Simulation summary

Within detailed balance with unit sticking on r2SCAN+rVV10//rev-vdW-DF2, WOI3 adsorbed on the W (110) facet (remark: the same calculation in rev-vdW-DF2 missed its lab check on binding energies; some starts fell apart, so it may be short-lived) is found to have a desorption rate constant at 200 °C, log10(k/s⁻¹) of -52.4, a desorption rate constant at 300 °C, log10(k/s⁻¹) of -39.9 and a desorption rate constant at 400 °C, log10(k/s⁻¹) of -31.2.
An O atom (bonded to 2 Ga and 1 Zn; 2.60 Å from the defect) at an O vacancy holding one H (charge +1; as H on metal; the missing O was bonded to 3 Ga; nearest metals Ga at 2.0 Å, Ga at 2.4 Å, Ga at 2.5 Å, Ga at 3.1 Å and Zn at 3.5 Å) in amorphous ternary oxide containing gallium and zinc in a mole ratio of 5 to 1 was studied in LAK on r2SCAN geometries (remark: such values missed their lab check; a learned potential made the glass), where its ¹⁷O NMR quadrupolar coupling parameter C_Q equals 2.22 MHz.